First-principles data

Q: What does HSE06 give for tetragonal YZnSn2 in P4/nmm, No. 129 ((001) in-plane biaxial strain of -0.5%)?
A: The volume is 23.1 Å³ per atom.

Q: What does PET-OMAD-S (machine-learned potential) give for Mo2Ru2CoIrSi6 in Fmm2 (+1.2% shear strain between [010] and [001]) (remark: without LO-TO splitting)?
A: The highest zone-center phonon is 379 cm⁻¹.

Task: estimate the AM05 result for Ba2CrO4 in I4/mmm (on the lattice of Ba2MoO4).
Answer: magnetic moment 0.29 μB per atom

Q: What does r²SCAN give for WMoAl2 in Cmmm?
A: The density of states within about 0.2 eV of the Fermi level is 0.557 states/eV per atom, the mean Fermi velocity is 7.099 10⁵ m/s, the Drude plasma energy (mean over directions) is 7.535 eV and the resistivity times mean free path, ρλ (mean over directions) is 7.107 10⁻¹⁶ Ω m².

Task: estimate the PBEsol result for MnPt2Ni2 in C2/m.
Answer: density of states within about 0.4 eV of the Fermi level 1.394 states/eV per atom, spin polarisation near the Fermi level -4.27 %, highest zone-centre vibration of the computed cell 315.6 cm⁻¹ and largest spin moment on one atom 2.830 μB

Q: What does r²SCAN give for tetragonal VAu3 in I4/mmm, No. 139 (remark: not the ground state)?
A: The volume is 16.9 Å³ per atom.

Q: What does LDA give for tetragonal TiCoAgCu in P4mm, No. 99 (under an applied pressure of 2 GPa)?
A: The density of states within about 0.2 eV of the Fermi level is 0.875 states/eV per atom and the mean Fermi velocity is 2.362 10⁵ m/s.

Q: What does PBEsol give for AgSc2AsSe2 in I-4m2 (on the lattice of AgGa2AsSe2)?
A: The lowest optical phonon at the zone centre (negative if imaginary) is -49.42 cm⁻¹.

Q: What does r²SCAN give for triclinic AlPTe3Se in P1, No. 1?
A: The hole mass (harmonic mean over directions) is 0.635 m_e.

Task: estimate the SOGGA result for tetragonal ZnLa2N2 in I4/mmm, No. 139.
Answer: calculated band gap 0.00 eV

Task: estimate the r²SCAN result for rhombohedral In3Ga2Al2P7 in R3m, No. 160 (remark: without LO-TO splitting).
Answer: highest zone-center phonon 463 cm⁻¹

Q: What does PBEsol give for monoclinic AuGeAs2 in C2/m, No. 12 ((100) in-plane biaxial strain of +2%)?
A: The lowest optical phonon at the zone centre (negative if imaginary) is 51.27 cm⁻¹.